DFT results

Li3Tl2Br5 (C2/m), +0.5% biaxial strain in the (001) plane by optB88-vdW -> volume per atom 27.8 Å³ per atom
PtAg3 (Pm-3m), at 2 GPa by SevenNet-l3i5 (machine-learned potential) -> frequency of the lowest Γ-point optical mode (negative values denote imaginary frequencies) 116.2 cm^-1
Cs2RbP (Fm-3m) by MACE-MPA-0 (machine-learned potential) -> frequency of the lowest Γ-point optical mode (negative values denote imaginary frequencies) 62.56 cm^-1
InSnSb (P3m1), +1.5% uniaxial strain along [0001] by DFT (r2SCAN) -> electronic density of states near the Fermi level (within about 0.2 eV) 0.367 states/eV per atom, mean Fermi velocity ⟨v_F⟩ 9.069 10⁵ m/s
Ta2YLaO8 (P2), -2.4% biaxial strain in the (001) plane by DFT (PBEsol) -> strain energy 12.09 meV/atom, direction-averaged in-plane stress σ_ip (positive for tension) -6.522 GPa
PbHgS2 (P-4m2) by N12 -> electron band mass 0.30 m_0
ZnAg2Se4 (I4_1/a), on the lattice of Ag2CdSe4 by DFT (r2SCAN) -> average distance from each atom to its closest neighbor 2.547 Å, average nearest-neighbor distance at the 8-coordinate Zn site 2.933 Å
InTe (Fm-3m) by SCAN -> electronic density of states near the Fermi level (within about 0.4 eV) 0.396 states/eV per atom
RhAl3 (P63/mmc) by DFT (r2SCAN) -> D_calc 5.028 g/cc, average distance from each atom to its closest neighbor 2.502 Å, unit-cell parameter a 4.256 Å, cell length c 7.743 Å, average nearest-neighbor distance at the 11-coordinate Rh site 2.656 Å
AlGaLi2Se4 (I-42m) by DFT (PBEsol) -> volume per atom 22.6 Å³ per atom
ScNaS2 (P-3m1) by LC-ωPBE -> calculated E_g (direct) 8.656 eV
Zr2NTe (P6_3/mmc) by DFT (PBEsol) -> resistivity ρ at 300 K 22.4 μΩ·cm
NaMoCl6 (R-3) by DFT (PBEsol) -> electronic density of states near the Fermi level (within about 0.2 eV) 0.674 states/eV per atom, DOS spin polarization near E_F 99.42 %, Voigt–Reuss–Hill shear modulus 5.92 GPa, VRH Young's modulus 15.39 GPa, elastic tensor component C11 21.19 GPa, elastic tensor component C12 7.89 GPa
Al2In3N2P3 (R3m), -1.2% uniaxial strain along [1-100] by DFT (PBEsol) -> strain energy 1.008 meV/atom, σ_uniaxial (tensile > 0) -1.388 GPa
δ-Ni3Nb, +2% uniaxial strain along [010] by DFT (PBEsol) (remark: without LO-TO splitting) -> maximum zone-center phonon frequency (no LO-TO splitting) 268 cm^-1
Ti5Ru (Cmmm) by HISS -> frequency of the lowest Γ-point optical mode (negative values denote imaginary frequencies) 119.6 cm^-1
θ-manganese mononitride (I4/mmm), +1.5% uniaxial strain along [110] by DFT (r2SCAN) -> mean strain normal to the load axis -0.425 %
MgZnO2 (Cmmm), +0.5% biaxial strain in the (001) plane by PET-MAD-S 1.6 (machine-learned potential) -> strain energy 0.268 meV/atom, direction-averaged in-plane stress σ_ip (positive for tension) 0.688 GPa
CoK2O2F (P-3m1) by PET-OMat-S (machine-learned potential) (remark: without LO-TO splitting) -> maximum zone-center phonon frequency (no LO-TO splitting) 500 cm^-1
RuZrLiAs (F-43m) by SCAN+rVV10 -> heat of formation -0.73 eV atom⁻¹
Rh3BaB2 (P6/mmm) by r²SCAN+SOC -> heat of formation -0.48 eV atom⁻¹
BiAgMg (P6_3mc) by LDA (VWN) -> electronic density of states near the Fermi level (within about 0.2 eV) 0.243 states/eV per atom
Si4CGe3 (Amm2), at 3 GPa by DFT (r2SCAN) -> electronic density of states near the Fermi level (within about 0.2 eV) 0.055 states/eV per atom
SnMg4SiO8 (P3m1) by HSE06+BSE -> binding energy E_b of the lowest-energy direct exciton 0.987 eV, optical gap (lowest bright exciton) 4.036 eV, n at 589 nm including e–h interaction 1.788